First-principles data

With DFT (LDA), we obtain for TiHf<sub>2</sub>Se<sub>6</sub> (#148) an average DOS within approximately ±0.2 eV of the Fermi level of 0.112 states/eV per atom. Calculations on CuNi<sub>5</sub> (#187) (ε<sub>biax</sub> = -1.5% in the (0001) plane) with DFT-r2SCAN yield an average DOS within approximately ±0.2 eV of the Fermi level of 1.237 states/eV per atom, an electron spin polarization in an energy window around E<sub>F</sub> of -76.16 %, a highest spin moment of any atom of 0.767 μ_B, a local orbital moment on the most magnetic species of 0.051 μ_B, an E(ε) − E(0) of 6.771 meV per atom and a mean biaxial stress (tension positive) of -6.861 GPa. Calculations on CuMn<sub>4</sub>Hf<sub>5</sub> (#123) with HSEsol yield an average DOS within approximately ±0.2 eV of the Fermi level of 0.626 states/eV per atom, an electron spin polarization in an energy window around E<sub>F</sub> of -44.23 % and a highest spin moment of any atom of 3.345 μ_B. Calculations on MoIrNi (P21/m) (-0.5% biaxial strain in the (001) plane) with DFT-HSE06 yield an average DOS within approximately ±0.2 eV of the Fermi level of 0.545 states/eV per atom, an E(ε) − E(0) of 0.981 meV per atom and a mean biaxial stress (tension positive) of -2.304 GPa. Calculations on Au2GaPb2 (Cmc21) (-1.5% uniaxial strain along [100]) with DFT-HSE06 yield an average DOS within approximately ±0.2 eV of the Fermi level of 0.246 states/eV per atom. With DFT-r2SCAN, we obtain for AlInS2 (R-3m) an average DOS within approximately ±0.2 eV of the Fermi level of 0.062 states/eV per atom, an arithmetic mean of the Voigt and Reuss shear moduli of 24.68 GPa, a Hill-averaged Young's modulus of 65.42 GPa, an elastic stiffness coefficient c<sub>11</sub> of 119.7 GPa, an elastic stiffness coefficient c<sub>12</sub> of 37.97 GPa and an elastic stiffness coefficient c<sub>13</sub> of 31.57 GPa. With DFT-r2SCAN, we obtain for Hf<sub>6</sub>CN<sub>2</sub> (#162) (ε<sub>biax</sub> = -1% in the (10-10) plane) an average DOS within approximately ±0.2 eV of the Fermi level of 0.772 states/eV per atom, an E(ε) − E(0) of 4.061 meV per atom and a mean biaxial stress (tension positive) of -4.200 GPa. Calculations on InZr<sub>2</sub>N MAX phase with TM yield an average DOS within approximately ±0.2 eV of the Fermi level of 0.409 states/eV per atom. With DFT (LDA), we obtain for Ni<sub>6</sub>FeGe (#123) (+1.6% axial strain in the [001] direction) an average DOS within approximately ±0.2 eV of the Fermi level of 0.799 states/eV per atom, an electron spin polarization in an energy window around E<sub>F</sub> of -33.56 % and a highest spin moment of any atom of 2.769 μ_B. With DFT-PBEsol, we obtain for WNb (#38) (+1.6% axial strain in the [001] direction) an average DOS within approximately ±0.2 eV of the Fermi level of 0.613 states/eV per atom, an E(ε) − E(0) of 2.350 meV per atom and a uniaxial stress σ (positive in tension) of 3.001 GPa. Calculations on Np (neptunium) (#229) with LDA+SOC yield an average DOS within approximately ±0.2 eV of the Fermi level of 3.551 states/eV per atom and an average electron speed at the Fermi level of 2.520 10⁵ m/s. With PBEsol+SOC, we obtain for Lu<sub>2</sub>AsTe (#194) (keeping the Sc<sub>2</sub>AsTe lattice) an average DOS within approximately ±0.2 eV of the Fermi level of 0.387 states/eV per atom. Calculations on Ca2LaPt2PdSn3 (Amm2) with optPBE-vdW yield an average DOS within approximately ±0.2 eV of the Fermi level of 0.557 states/eV per atom. With DFT-r2SCAN, we obtain for Al<sub>2</sub>Zr<sub>5</sub>C<sub>3</sub> (#166) (keeping the Ti<sub>5</sub>Al<sub>2</sub>C<sub>3</sub> lattice) an average DOS within approximately ±0.2 eV of the Fermi level of 0.432 states/eV per atom. With optPBE-vdW, we obtain for Al<sub>5</sub>NiCoTa (#25) (keeping the TaNbNiAl<sub>5</sub> lattice) an average DOS within approximately ±0.2 eV of the Fermi level of 0.513 states/eV per atom. Calculations on AuPTe (#8) (-2.4% axial strain in the [010] direction) with DFT-PBEsol (remark: doubtful: the k-mesh, or the interpolation on it, may be too coarse) yield an average DOS within approximately ±0.2 eV of the Fermi level of 0.315 states/eV per atom.